At the AMSET without the carriers' screening of phonons (r2SCAN's bands fitted to HSE06's, with spin-orbit coupling) level, tetragonal Hg2CdZnS4 (#121) shows a fraction of electron scattering due to polar phonons in the pure crystal at 600 K of 96 %, a thermoelectric power factor (PF) anisotropy ratio, best/worst axis, with electron doping optimised for the best axis (AMSET, T = 600 K) of 1.1, a maximum n-type power factor along the best axis at 600 K (AMSET) of 2.9 μW/(cm K²), an electrical conductivity σ calculated with AMSET for 10¹⁹ cm⁻³ electron doping at 600 K of 118 S/cm and a μn from AMSET at 600 K and 10¹⁹ electrons/cm³ of 74 cm²/(V s).